Calculated properties

Co<sub>7</sub>Ge<sub>3</sub> (C2/m), (1 0 0) slab, film 12.0 angstroms in thickness / PBEsol / calculated band gap E<sub>g</sub>: 0.0 eV
ZrNbN (P4/nmm), (100) surface, 6.6 Å film / r²SCAN+rVV10 / calculated band gap E<sub>g</sub>: 0.0 eV
Mo2Te3Se, sheet / TASK / calculated band gap E<sub>g</sub>: 1.4 eV
AlCu<sub>2</sub>Zr<sub>5</sub> (I4/mmm), (1 0 0) slab, film 4.3 angstroms in thickness / HSEsol / calculated band gap E<sub>g</sub>: 0.0 eV
Mo<sub>5</sub>NbW<sub>4</sub> (P4/mmm) / AM05 / calculated band gap E<sub>g</sub>: 0.0 eV
FeNi<sub>4</sub>Pd (C2/m) / HSEsol / calculated band gap E<sub>g</sub>: 0.0 eV
InAl2P2As (Imm2) / r²SCAN / calculated band gap E<sub>g</sub>: 1.7 eV
Cu3Ge (Pm-3m), (111) surface, 14.8 Å film / HSE06 / calculated band gap E<sub>g</sub>: 0.0 eV
Ag<sub>2</sub>STe (Cmc2<sub>1</sub>), (1 1 0) slab, film 4.1 angstroms in thickness / HSE06 / calculated band gap E<sub>g</sub>: 2.5 eV
PtAg2Cu3 (Pmmm), (110) surface, 4.4 Å film / r²SCAN / calculated band gap E<sub>g</sub>: 0.0 eV
GeNTi<sub>2</sub> (R-3m), (11-20) slab, film 4.5 angstroms in thickness / HSE06 / calculated band gap E<sub>g</sub>: 0.0 eV
La<sub>2</sub>SbSe (R-3m), (11-20) slab, film 6.6 angstroms in thickness / HSEsol / calculated band gap E<sub>g</sub>: 0.0 eV
In<sub>5</sub>MgO<sub>8</sub> (F-43m) / HSE06 / calculated band gap E<sub>g</sub>: 0.0 eV
BaAu2InSn (P4/nmm), (110) surface, 7.3 Å film / HSE06 / calculated band gap E<sub>g</sub>: 0.0 eV
CuAgGa2Se4 (I-4) / HSE06 / calculated band gap E<sub>g</sub>: 1.4 eV
OS<sub>2</sub>Sr (Aea2) / DSH / calculated band gap E<sub>g</sub>: 3.3 eV
I<sub>2</sub>Mg<sub>2</sub>Se (P-3m1) / optB86b-vdW / calculated band gap E<sub>g</sub>: 2.4 eV
MgSSe<sub>3</sub>Zn<sub>3</sub> (Cm) / HSE06 / calculated band gap E<sub>g</sub>: 2.7 eV
Ba<sub>2</sub>SnTe<sub>3</sub> (C2/c) / PBEsol / calculated band gap E<sub>g</sub>: 1.6 eV
TiPt7 (I4/mmm) / PBEsol / calculated band gap E<sub>g</sub>: 0.0 eV
Ba<sub>2</sub>Cu<sub>2</sub>Se<sub>5</sub>Th (C2/m), (0 1 0) slab, film 8.4 angstroms in thickness / r²SCAN+D3(BJ)-ATM / calculated band gap E<sub>g</sub>: 1.2 eV
Y4CoAg (C2/c), (100) surface, 4.1 Å film / vdW-DF-C09 / calculated band gap E<sub>g</sub>: 0.0 eV
Ba<sub>3</sub>O<sub>16</sub>Pb<sub>5</sub>Si<sub>4</sub> (Pm) / mBJ / calculated band gap E<sub>g</sub>: 4.4 eV
V2ZnHg3Ga2 (Fmmm) / HSE06 / calculated band gap E<sub>g</sub>: 0.0 eV